Simulation summary

1. monoclinic SrPb₂O₂Se (P2₁/m, monoclinic): r2SCAN rms displacement along one axis at 0 K (Sr) 0.044 Å, rms displacement along one axis at 0 K (Pb) 0.037 Å, rms displacement along one axis at 0 K (O) 0.060 Å, rms displacement along one axis at 0 K (Se) 0.054 Å
2. orthorhombic EuHfS₃ (Pnma, orthorhombic): r2SCAN rms displacement along one axis at 0 K (Eu) 0.040 Å, rms displacement along one axis at 0 K (Hf) 0.032 Å, rms displacement along one axis at 0 K (S) 0.052 Å
3. HfVSi (P4/nmm): r2SCAN rms displacement along one axis at 0 K (Hf) 0.028 Å, rms displacement along one axis at 0 K (V) 0.038 Å, rms displacement along one axis at 0 K (Si) 0.044 Å
4. Gd3Au3Bi4 (I-43d): r²SCAN+rVV10 rms displacement along one axis at 0 K (Gd) 0.037 Å, rms displacement along one axis at 0 K (Au) 0.036 Å, rms displacement along one axis at 0 K (Bi) 0.033 Å
5. monoclinic Ga₄SiO₈ (C2/m, monoclinic): r2SCAN rms displacement along one axis at 0 K (Ga) 0.035 Å, rms displacement along one axis at 0 K (Si) 0.042 Å, rms displacement along one axis at 0 K (O) 0.052 Å
6. orthorhombic Li₂Al₂Si₃O₁₀·2H₂O (Fdd2, orthorhombic): r2SCAN rms displacement along one axis at 0 K (Li) 0.101 Å, rms displacement along one axis at 0 K (Al) 0.046 Å, rms displacement along one axis at 0 K (H) 0.156 Å, rms displacement along one axis at 0 K (Si) 0.043 Å, rms displacement along one axis at 0 K (O) 0.065 Å
7. orthorhombic Mg₄Te₃S (Pmn2₁, orthorhombic): r²SCAN+rVV10 rms displacement along one axis at 0 K (Mg) 0.063 Å, rms displacement along one axis at 0 K (Te) 0.044 Å, rms displacement along one axis at 0 K (S) 0.056 Å
8. Ca4Sb2Te (I-42d): r²SCAN+rVV10 rms displacement along one axis at 0 K (Ca) 0.055 Å, rms displacement along one axis at 0 K (Sb) 0.039 Å, rms displacement along one axis at 0 K (Te) 0.041 Å
9. triclinic CaSn₂O₅ (P1̄, triclinic): r2SCAN rms displacement along one axis at 0 K (Ca) 0.047 Å, rms displacement along one axis at 0 K (Sn) 0.032 Å, rms displacement along one axis at 0 K (O) 0.057 Å
10. tetragonal BaNd₂MnS₅ (I4/mcm, tetragonal): r2SCAN rms displacement along one axis at 0 K (Ba) 0.043 Å, rms displacement along one axis at 0 K (Nd) 0.036 Å, rms displacement along one axis at 0 K (Mn) 0.046 Å, rms displacement along one axis at 0 K (S) 0.056 Å
11. monoclinic MgAu₂F₈ (P2₁/c, monoclinic): r2SCAN rms displacement along one axis at 0 K (Mg) 0.054 Å, rms displacement along one axis at 0 K (Au) 0.035 Å, rms displacement along one axis at 0 K (F) 0.067 Å
12. rhombohedral CoSn(BO₃)₂ (R3̄, rhombohedral): r²SCAN+U rms displacement along one axis at 0 K (Co) 0.040 Å, rms displacement along one axis at 0 K (Sn) 0.030 Å, rms displacement along one axis at 0 K (B) 0.050 Å, rms displacement along one axis at 0 K (O) 0.052 Å
13. In2Si2O7 (C2/m): r2SCAN rms displacement along one axis at 0 K (In) 0.033 Å, rms displacement along one axis at 0 K (Si) 0.039 Å, rms displacement along one axis at 0 K (O) 0.056 Å
14. cubic CaMgNi₄ (F4̄3m, cubic): r2SCAN rms displacement along one axis at 0 K (Ca) 0.047 Å, rms displacement along one axis at 0 K (Mg) 0.059 Å, rms displacement along one axis at 0 K (Ni) 0.043 Å
15. spinel manganese gallium oxide: r²SCAN+U rms displacement along one axis at 0 K (Mn) 0.041 Å, rms displacement along one axis at 0 K (Ga) 0.036 Å, rms displacement along one axis at 0 K (O) 0.052 Å
16. tetragonal Cu₂InAlS₄ (I4̄2m, tetragonal): r2SCAN rms displacement along one axis at 0 K (Cu) 0.054 Å, rms displacement along one axis at 0 K (In) 0.041 Å, rms displacement along one axis at 0 K (Al) 0.051 Å, rms displacement along one axis at 0 K (S) 0.050 Å
17. beta-barium tetraborate: r2SCAN rms displacement along one axis at 0 K (Ba) 0.034 Å, rms displacement along one axis at 0 K (B) 0.049 Å, rms displacement along one axis at 0 K (O) 0.049 Å
18. Mg2ScTaO6 (R3): r2SCAN rms displacement along one axis at 0 K (Mg) 0.050 Å, rms displacement along one axis at 0 K (Sc) 0.040 Å, rms displacement along one axis at 0 K (Ta) 0.027 Å, rms displacement along one axis at 0 K (O) 0.053 Å
19. Li2In2SiS6 (Cc): r2SCAN rms displacement along one axis at 0 K (Li) 0.103 Å, rms displacement along one axis at 0 K (In) 0.043 Å, rms displacement along one axis at 0 K (Si) 0.049 Å, rms displacement along one axis at 0 K (S) 0.057 Å
20. Ba2MnIrO6 (Fm-3m): r²SCAN+U rms displacement along one axis at 0 K (Ba) 0.036 Å, rms displacement along one axis at 0 K (Mn) 0.044 Å, rms displacement along one axis at 0 K (Ir) 0.026 Å, rms displacement along one axis at 0 K (O) 0.065 Å
21. triclinic BaMn₂(P₂O₇)₂ (P1̄, triclinic): r²SCAN+U rms displacement along one axis at 0 K (Ba) 0.041 Å, rms displacement along one axis at 0 K (Mn) 0.039 Å, rms displacement along one axis at 0 K (P) 0.041 Å, rms displacement along one axis at 0 K (O) 0.058 Å
22. AgGa5Se8 (P-42m): r²SCAN+rVV10 rms displacement along one axis at 0 K (Ag) 0.052 Å, rms displacement along one axis at 0 K (Ga) 0.045 Å, rms displacement along one axis at 0 K (Se) 0.044 Å
23. orthorhombic Gd₃GaO₆ (Cmc2₁, orthorhombic): r2SCAN rms displacement along one axis at 0 K (Gd) 0.030 Å, rms displacement along one axis at 0 K (Ga) 0.037 Å, rms displacement along one axis at 0 K (O) 0.055 Å
24. tetragonal NdTeCl (P4/nmm, tetragonal): r²SCAN+rVV10 rms displacement along one axis at 0 K (Nd) 0.036 Å, rms displacement along one axis at 0 K (Te) 0.038 Å, rms displacement along one axis at 0 K (Cl) 0.053 Å
25. monoclinic Li₂ZnGeO₄ (lithium zinc orthogermanate) (Pc, monoclinic): r2SCAN rms displacement along one axis at 0 K (Li) 0.079 Å, rms displacement along one axis at 0 K (Zn) 0.043 Å, rms displacement along one axis at 0 K (Ge) 0.036 Å, rms displacement along one axis at 0 K (O) 0.055 Å
26. bcc elemental iron (Im3̄m, cubic): r2SCAN rms displacement along one axis at 0 K (Fe) 0.040 Å
27. tetragonal YPd₂Ge₂ (I4/mmm, tetragonal): r2SCAN rms displacement along one axis at 0 K (Y) 0.042 Å, rms displacement along one axis at 0 K (Pd) 0.041 Å, rms displacement along one axis at 0 K (Ge) 0.041 Å
28. Ba4AgAuO6 (Cmcm): r2SCAN rms displacement along one axis at 0 K (Ag) 0.039 Å, rms displacement along one axis at 0 K (Ba) 0.037 Å, rms displacement along one axis at 0 K (Au) 0.030 Å, rms displacement along one axis at 0 K (O) 0.064 Å
29. trigonal Si₂Te₃ (silicon sesquitelluride) (P3̄1m, trigonal): r²SCAN+rVV10 rms displacement along one axis at 0 K (Si) 0.056 Å, rms displacement along one axis at 0 K (Te) 0.042 Å
30. dinickel orthosilicate spinel: r²SCAN+U rms displacement along one axis at 0 K (Ni) 0.037 Å, rms displacement along one axis at 0 K (Si) 0.038 Å, rms displacement along one axis at 0 K (O) 0.050 Å
31. orthorhombic PdSn (Pnma, orthorhombic): r2SCAN rms displacement along one axis at 0 K (Pd) 0.039 Å, rms displacement along one axis at 0 K (Sn) 0.037 Å
32. Sc3SnC (Pm-3m): r2SCAN rms displacement along one axis at 0 K (Sc) 0.044 Å, rms displacement along one axis at 0 K (Sn) 0.036 Å, rms displacement along one axis at 0 K (C) 0.055 Å